Calculated properties

ordered HfSe2I1.5Br0.5 (P1, No. 1); r²SCAN+D3(BJ); crystal density 6.026 g/cm^3; mean nearest-neighbor separation 2.623 angstrom; lattice parameter a 7.126 angstrom; cell parameter along the b axis 7.191 angstrom; c 7.406 angstrom; average distance between I and its 2 nearest neighbours 2.973 angstrom
ordered In0.75Ga0.25Te (R3m, No. 160); HSE06+D3(BJ); calculated Eg (direct) 0.834 eV; orientationally averaged effective hole mass (harmonic average) 0.178 m_0; arithmetic mean of the Voigt and Reuss shear moduli 17.90 GPa; Hill-averaged Young's modulus 44.71 GPa; c11 66.83 GPa; c12 20.33 GPa
Hg5S3SeTe (R3m), on the lattice of Cd5S3SeTe; PBEsol (remark: without LO-TO splitting); highest phonon wavenumber at q = 0 (without LO–TO splitting) 281 cm^-1
CsAgBr2 (R-3m); PBEsol; formation enthalpy -1.08 eV/atom
BaMgAs2 (barium magnesium arsenide) (P-6m2, No. 187); HSE06; calculated band-gap energy 0.00 eV
ordered In0.4Al0.6As0.8Sb0.2 (R3m, No. 160), in the unit cell of In2Al3P4Sb; SevenNet-l3i5 (machine-learned potential) (remark: without LO-TO splitting); highest phonon wavenumber at q = 0 (without LO–TO splitting) 389 cm^-1
ZrZn2Si (zirconium zinc silicide) (P4/mmm, No. 123); PBEsol; lowest zone-center optical phonon frequency (negative if imaginary) 121.4 cm^-1; phonon contribution to the basal-plane electrical resistivity at room temperature 8.502 micro-ohm cm; c-axis electron-phonon resistivity at room temperature 12.19 micro-ohm cm; electron-phonon coupling parameter 0.270; electronic mean free path at room temperature 14.42 nm
Li-Nb-Ir-In compound LiNbIrIn (F-43m, No. 216); PBEsol; orientationally averaged effective hole mass (harmonic average) 0.251 m_0; arithmetic mean of the Voigt and Reuss shear moduli 76.51 GPa; Hill-averaged Young's modulus 199.7 GPa; c11 235.6 GPa; c12 138.1 GPa
1T-HfSe2 (P-3m1), +3.6% shear strain between [1-100] and [11-20]; r²SCAN+D3(BJ); mean nearest-neighbor separation 2.647 angstrom; shortest Hf–X distance (X in the first shell) 2.647 angstrom; maximum distance from Hf to its first-shell neighbors 2.678 angstrom
TaW2 (Fd-3m); PBEsol; formation enthalpy 0.08 eV/atom
LaPt2CuSi2 (lanthanum platinum copper silicide) (P-3m1, No. 164); PBEsol; DOS within ~0.2 eV of EF 0.531 states/eV per atom; polarization-averaged intraband plasma energy 5.338 eV; ħω_p,ab 6.040 eV; c-axis Drude plasma frequency 3.538 eV; ρ × λ (directional average) 11.14 10⁻¹⁶ Ω m²; ρ0λ within the basal plane 9.266 10⁻¹⁶ Ω m²
C40 tantalum digermanide; PBEsol (remark: without LO-TO splitting); highest phonon wavenumber at q = 0 (without LO–TO splitting) 252 cm^-1